First-principles data

At the rev-vdW-DF2 level, the reaction SiBr2CH3* → CH3* + SiBr2* on Si-terminated ZrSi2(021) (axes c < a < b) shows a length of the breaking C-Si bond in the transition state of 2.13 angstrom, an imaginary frequency of the transition state (magnitude, rigid slab) of 179 cm-1, a net charge on the adsorbate at the saddle point (Bader partitioning) of -0.64 e and a zero-point energy correction to the forward activation energy of -0.07 eV.

At the rev-vdW-DF2 level, SiCl2CH3* → CH3* + SiCl2* on Si-terminated Mo5Si3(110) shows a length of the breaking C-Si bond in the transition state of 2.17 angstrom, an imaginary frequency of the transition state (magnitude, rigid slab) of 257 cm-1, a net charge on the adsorbate at the saddle point (Bader partitioning) of -0.42 e and a zero-point energy correction to the forward activation energy of -0.05 eV.